Computed values

crystal  space group  theory  energy relative to the zinc blende structure [meV/atom]
NiAs-type MgS  P63/mmc  r²SCAN  0.070